First-principles data

Crystal & Symmetry & Theory & Maximum local spin moment [μB] & Maximum absolute local orbital moment [μB] \\
\hline
MnC2O6 & R-3, no. 148 & PBEsol+SOC & 2.750 & 0.018 \\